{"compound": "Ni2CaGeAs", "space_group": "No. 107", "method": "r2SCAN+DMFT at 600 K with a fixed double counting, paramagnetic", "charge gap of the paramagnetic DMFT solution [eV]": 0.0, "DFT+DMFT mass enhancement factor": 1.25, "DMFT Sommerfeld coefficient Cel/T per formula unit [mJ/(mol K²)]": 8.3, "largest instantaneous local magnetic moment along one axis from DMFT [μB]": 0.97, "maximum persistent local moment μ_loc (one Cartesian component, paramagnetic DMFT) [μB]": 0.08}